First-principles data

1. perovskite TlCrO3: r²SCAN+U+rVV10 minimum energy separation to the next conduction band for states near the CBM 1.80 eV, lightest principal electron mass 0.35 m_0, electron effective mass in the heaviest direction 0.39 m_0, abs(E_c↑ − E_c↓) 0.00 eV, energy of the next band above the CBM at the same k-point, relative to the CBM 1.91 eV, smallest energy separation to the next band among states near the valence band maximum 0.04 eV